First-principles data

Q: What does r2SCAN+rVV10 give for the reaction O-MoCl4* + GeH4 → O-MoHCl3* + GeH3Cl (ligand swap with a co-reactant; following O-H* + MoCl5 → O-MoCl4* + HCl; the grafted Mo is bonded to one O of the surface) on α-cristobalite SiO2(101) with 4.9 single silanols per nm² (1.63 nm² cell)?
A: The TS distance between the Mo and H atoms that become bonded is 1.77 angstrom, the TS distance between the Ge and Cl atoms that become bonded is 2.54 angstrom, the R(H-Ge) in the transition-state geometry, bond broken is 1.76 angstrom, the R(Mo-Cl) in the transition-state geometry, bond broken is 2.55 angstrom and the lower bound on the imaginary frequency of the transition state is 168 cm^-1.